r2SCAN predicts that a Ge-for-La substitution adjacent to an O self-interstitial in A-lanthanum sesquioxide (charge -1, C1 but nearly Cs symmetry, local vibrational mode: the 5th highest of 5, mostly of atoms other than the defect's O) (remark: the structure may be metastable in r2SCAN; the structure changed as it relaxed; may lie within the host's longitudinal optical band) has a share of the mode's kinetic energy (on an O 2.48 Å from the defect's O) of 0.48, a share of the mode's kinetic energy (on a nearby O, the higher in share of 2 such) of 0.08, a share of the mode's kinetic energy (on a nearby O, the lower in share of 2 such) of 0.07 and a share of the mode's kinetic energy (on the defect's O) of 0.03.
r2SCAN gives Cd on Ga's site next to Si on Ga's site in wurtzite GaN (P63mc) (charge 0, C1 symmetry, local vibrational mode: the 7th highest of 10 found about its light atoms, mostly of atoms other than the defect's Si, in a phonon gap) (remark: the defect has a further local mode, which wasn't calculated) a share of the mode's kinetic energy (on an N 1.73 Å from the defect's Si) of 0.55, a share of the mode's kinetic energy (on an N 1.78 Å from the defect's Si, the higher in share of 2 such) of 0.11, a share of the mode's kinetic energy (on an N 1.78 Å from the defect's Si, the lower in share of 2 such) of 0.10, a share of the mode's kinetic energy (on a nearby N) of 0.05 and a share of the mode's kinetic energy (on an N 1.79 Å from the defect's Si) of 0.05.
r2SCAN gives C on O's site next to La on Hf's site in monoclinic HfO2 (P21/c) (charge 0, at a 4-fold site of O, C1 symmetry, local vibrational mode: the 2nd highest of 2, an asymmetric Hf-C-Hf stretch) (remark: may lie within the host's longitudinal optical band) a share of the mode's kinetic energy (on the defect's C) of 0.67, a share of the mode's kinetic energy (on a nearby O, the higher in share of 2 such) of 0.08 and a share of the mode's kinetic energy (on a nearby O, the lower in share of 2 such) of 0.07.
r2SCAN gives a Be-for-In substitution adjacent to a S-for-P substitution in indium monophosphide (charge 0, C3v symmetry, local vibrational mode: the highest of 6, 2-fold degenerate) a share of the mode's kinetic energy (on the defect's Be) of 0.83, a share of the mode's kinetic energy (on a P 2.25 Å from the defect's Be, the highest in share of 3 such) of 0.05, a share of the mode's kinetic energy (on a P 2.25 Å from the defect's Be, the 2nd highest in share of 3 such) of 0.05 and a share of the mode's kinetic energy (on a P 2.25 Å from the defect's Be, the 3rd highest in share of 3 such) of 0.05.
r2SCAN predicts that C on the Si site adjacent to a Mg-for-Si substitution in 4H-carborundum (4H polytype, charge -2, C1 symmetry, local vibrational mode: the 2nd highest of 4, mostly of atoms other than the defect's C, in a phonon gap) has a share of the mode's kinetic energy (on a C 1.70 Å from the defect's C) of 0.24, a share of the mode's kinetic energy (on a C 1.71 Å from the defect's C) of 0.21, a share of the mode's kinetic energy (on a C 1.59 Å from the defect's C) of 0.11 and a share of the mode's kinetic energy (on the defect's C) of 0.10.
r2SCAN gives a Si-for-As substitution adjacent to a Sn-for-Ga substitution in gallium monoarsenide (charge 0, C3v symmetry, local vibrational mode: the highest of 2, 2-fold degenerate) a share of the mode's kinetic energy (on the defect's Si) of 0.79, a share of the mode's kinetic energy (on a Ga 2.37 Å from the defect's Si, the highest in share of 3 such) of 0.07, a share of the mode's kinetic energy (on a Ga 2.37 Å from the defect's Si, the 2nd highest in share of 3 such) of 0.07 and a share of the mode's kinetic energy (on a Ga 2.37 Å from the defect's Si, the 3rd highest in share of 3 such) of 0.07.